With HSE06, we obtain for rhombohedral TlBiSTe (No. 160) (on the lattice of KBiSTe) a calculated E_g^dir of 1.061 eV.
Calculations on trigonal NaLi2AcBi2 (No. 164) with r2SCAN yield a calculated E_g^dir of 1.262 eV.
Calculations on rhombohedral Ag3VS3Te (No. 160) with HSE12s yield a calculated E_g^dir of 1.993 eV.
With r²SCAN+rVV10+SOC, we obtain for triclinic C15Bi2O15W3 (No. 2) (at 2 GPa) (remark: doubtful: the cell isn't fully relaxed) a calculated E_g^dir of 1.841 eV.
With HSE06, we obtain for Zn4SiGe3O12 (Cm) (+3% biaxial strain in the (010) plane, other dimensions held) a calculated E_g^dir of 4.854 eV, an E_strained − E_unstrained of 2.919 meV/atom and a mean in-plane normal stress in the tension-positive convention of 1.405 GPa.
Calculations on monoclinic Ga2SSe2 (No. 12) (on the lattice of Sc2SSe2) with GW (G₀W₀@r²SCAN) yield a calculated E_g^dir of 1.373 eV.
With evGW@r²SCAN, we obtain for monoclinic SiH4 (No. 15) (at 2 GPa) a calculated E_g^dir of 9.684 eV.
With PBEsol, we obtain for Tl2NbO3F (I4mm) a calculated E_g^dir of 2.365 eV.
With HSE06, we obtain for ZrO2 (P42/nmc) (+0.75% shear strain between [100] and [001]) a calculated E_g^dir of 5.833 eV, an E_strained − E_unstrained of 0.057 meV/atom and a shear stress σ_s of 0.225 GPa. When ZrO2 (tetragonal, P42/nmc) is measured, the smallest direct gap is 5.87 eV (film, nanostructure, 5 nm layers in Al2O3 nanolaminate, Al2O3 absorption subtracted, optical transmission and reflection).
With DSH, we obtain for triclinic Rb2Hg3Pb2S8 (No. 2) a calculated E_g^dir of 2.440 eV.
Calculations on rhombohedral RbCl3 (No. 166) with evGW@r²SCAN yield a calculated E_g^dir of 7.503 eV.
With HSE06, we obtain for tetragonal In2CS (No. 122) (+4.5% uniaxial strain along [110]) a calculated E_g^dir of 1.368 eV, a median photon energy of the optical transitions of 5.784 eV, an E_strained − E_unstrained of 12.70 meV/atom and a longitudinal stress in uniaxial tension (+) or compression (−) of 4.324 GPa.
With HSE06, we obtain for SbIn3S4Te2 (Cm) (+1.6% uniaxial strain along [001], other dimensions held) a calculated E_g^dir of 2.352 eV.
With RS-DDH, we obtain for C10H24P2O4 (C2/m) (+1% uniaxial strain along [001]) a calculated E_g^dir of 7.095 eV.
With optB86b-vdW, we obtain for rhombohedral ordered Sn0.5Ge0.5Se0.5Te0.5 (No. 160) a calculated E_g^dir of 0.400 eV.
Calculations on tetragonal Ba4As2O (No. 107) with evGW0@r²SCAN yield a calculated E_g^dir of 1.397 eV.